[r2SCAN meta-GGA] Al1 Cs1 H2 (Cmcm): unit cell dimension a = 6.084 angstrom, cell length b = 12.90 angstrom, unit-cell parameter c = 4.872 angstrom
[r2SCAN meta-GGA] C3 Sc4 (I-43d), substitutional Pt impurity at the Sc site (PtSc), substitution level 1/16: unit cell dimension a = 7.193 angstrom, average distance from the dopant site to its 3 nearest neighbors = 2.074 angstrom, ΔV_atom/V_atom = -0.541 %
[r2SCAN meta-GGA] As2 K2 Si1 (Ibam), substitutional Sn impurity at the Si site (SnSi), substitution level 1/10: unit cell dimension a = 7.016 angstrom, cell length b = 13.34 angstrom, unit-cell parameter c = 6.422 angstrom, average distance from the dopant site to its 4 nearest neighbors = 2.607 angstrom, ΔV_atom/V_atom = 1.409 %
[r2SCAN meta-GGA] Li1 S2 Sb1 (R-3), substitutional Zn impurity at the Li site (ZnLi), Zn doping level: 8.33%: unit cell dimension a = 14.05 angstrom, unit-cell parameter c = 9.329 angstrom, average distance from the dopant site to its 6 nearest neighbors = 2.723 angstrom, ΔV_atom/V_atom = 0.086 %